First-principles data

| Crystal | Symmetry | Case | Theory | Remark | Result | lab value |
|---|---|---|---|---|---|---|
| bismuth iron oxide | No. 99 | - | HSE06 fit to orders, Monte Carlo | classical, and 386 K with the quantum factor | Néel temperature from HSE06 energy mapping 275 K | BiFeO3 (rhombohedrally distorted perovskite, R3c): Néel temperature 370 °C, or 643 K |
| YIn$_2$Sn(110) slab | No. 123 | - | r²SCAN+rVV10 | - | E$_{vac}$ − E$_F$ 3.83 eV | - |
| half-Heusler TiNiSb | - | - | DFT-r2SCAN | - | crystallographic density D$_x$ 7.32 g cm⁻³; energy relative to competing phases 52 meV per atom; cohesive energy (E$_{coh}$) 4.52 eV/atom; D(E$_F$) 0.73 per eV per atom | - |
| YInTe$_3$ | No. 36 | - | r²SCAN+rVV10 | - | enthalpy of formation -1.03 eV/atom | - |
| K2Ta3Cl9 | C2/m | - | DFT-r2SCAN | - | crystallographic density D$_x$ 4.29 g cm⁻³; energy relative to competing phases -33 meV per atom; cohesive energy (E$_{coh}$) 4.41 eV/atom | - |
| inverse trirutile Cr$_2$WO$_6$ | - | - | r²SCAN+U | - | bulk modulus B 233 GPa | - |
| stannite-type Cu₂HgSnTe₄ | - | - | DFT-HSE06 | - | calculated band-gap energy 0.37 eV | - |
| Zn$_2$Ge$_2$Sb$_3$P | No. 5 | - | DFT-r2SCAN | - | calculated band-gap energy 0.43 eV | - |
| TiIn(201) slab | No. 123 | - | DFT-r2SCAN | - | E$_{vac}$ − E$_F$ 3.96 eV | - |
| Ti$_3$Ni$_4$As$_4$ | No. 71 | - | DFT-r2SCAN | - | crystallographic density D$_x$ 7.40 g cm⁻³; energy relative to competing phases 88 meV per atom; cohesive energy (E$_{coh}$) 4.69 eV/atom; D(E$_F$) 0.59 per eV per atom | - |
| spinel CdCr2S4 | Fd-3m | - | r²SCAN+DMFT at 600 K with a fixed double counting, paramagnetic | - | paramagnetic DMFT band gap 1.5 eV; maximum DMFT instantaneous local moment √⟨m_z²⟩ 3.30 Bohr magnetons; largest dynamically screened local magnetic moment along a single axis in the paramagnetic phase (DMFT) 3.10 Bohr magnetons | optical gap 1.57 eV (spinel, optical measurements) |
| paracostibite cobalt sulfoantimonide | - | - | r²SCAN+rVV10 | - | bulk modulus B 127 GPa | - |
| SrCo$_2$Al$_9$ | No. 191 | - | r²SCAN+DMFT at 600 K with a fixed double counting | - | magnetic-ion contribution to the states at the poorer edge of the DMFT gap (0 if there is no gap or a wide band sets it) 0.00 % | - |
| digallium trisulfide | No. 44 | - | r²SCAN+rVV10 | - | magnetic moment per atom 0.00 μB per atom | - |
| NaAgS$_5$ | No. 13 | - | DFT-r2SCAN | - | calculated band-gap energy 1.51 eV | - |
| Bi$_3$ScO$_6$ | No. 148 | - | DFT-HSE06 | - | calculated lowest direct bandgap 3.07 eV | - |
| Na$_6$OTe$_2$ | No. 225 | - | r²SCAN+rVV10 | - | enthalpy of formation -1.14 eV/atom | - |
| Hf$_4$BN$_2$ | No. 74 | - | the RPA on the volume (on r²SCAN's orbitals) | - | RPA equilibrium volume 13.81 A^3/atom | - |
| CaTi$_3$O$_7$ | No. 62 | - | r²SCAN+U | - | enthalpy of formation -3.27 eV/atom | - |
| Fe$_4$Ni$_5$ | No. 139 | - | DFT-r2SCAN | - | mean atomic volume 11.2 A^3/atom | - |
| Co13Pt3 | Amm2 | - | DFT-r2SCAN | - | bulk modulus B 227 GPa | - |
| RbKS | No. 62 | - | DFT-HSE06 | - | calculated band-gap energy 3.41 eV | - |
| La2Rh2Sn | C2/c | (021) surface | DFT-r2SCAN | - | E$_{vac}$ − E$_F$ 3.14 eV | - |
| trigonal antimony(III) iodide | - | - | r²SCAN+rVV10 | - | magnetic moment per atom 0.00 μB per atom | - |
| MgMnTe$_2$ | No. 115 | - | r²SCAN+rVV10 | - | enthalpy of formation -0.78 eV/atom | - |
| Li$_5$Zr$_3$Se$_8$(01$\bar{1}$2) slab | No. 166 | - | r²SCAN+rVV10 | - | E$_{surf}$ 0.57 J/m2 | - |
| MgMoF$_6$ | No. 148 | - | the RPA on the spins' coupling (on r²SCAN+U's orbitals) | too small to rank the orders | RPA ferromagnetic stabilization energy 0.0 meV per magnetic atom | - |
| Sr2AuIn5 | Cmcm | (001) surface | DFT-r2SCAN | - | E$_{surf}$ 0.61 J/m2 | - |
| ThWB$_4$ | No. 65 | - | DFT-r2SCAN | - | calculated band-gap energy 0.00 eV | - |
| YAsS | No. 129 | - | G0W0@HSE06 with spin-orbit coupling | - | G0W0 class margin 1.40 eV | - |
| C15 YIr$_2$ | - | - | DFT-r2SCAN | - | crystallographic density D$_x$ 14.68 g cm⁻³; energy relative to competing phases -151 meV per atom; cohesive energy (E$_{coh}$) 7.00 eV/atom; D(E$_F$) 0.52 per eV per atom | - |
| CaCu5-type lanthanum pentanickel(30$\bar{3}$1) slab | No. 191 | - | DFT-r2SCAN | - | E$_{vac}$ − E$_F$ 3.73 eV | LaNi5 (phase not stated): work function 3.47 eV (1200 to 1450 K, thermionic, at maximum emission current, thermionic emission) |